Computed values

Formula & Space group & Method & Shear modulus [GPa] & Young's modulus [GPa] \\
\hline
GdLa5O8 & No. 156 & r2SCAN & 35 & 94 \\
V3O7 & C2/c & r2SCAN & 54 & 142 \\